Crystal & Symmetry & Method & Volume [Å³/atom] \\
\hline
silver tetracyanoborate & No. 215 & r²SCAN & 19 \\